DFT results

gas-phase reaction Ge(OtBu)4 → Ge(OH)(OtBu)3 + Me2C=CH2 / PBE0-D3(BJ) (remark: not checked against measurements) / one-step enthalpic barrier at 298 K 221.2 kJ/mol / entropy change from reactants to transition state at 298 K and 1 bar, one step 24 J/(mol K)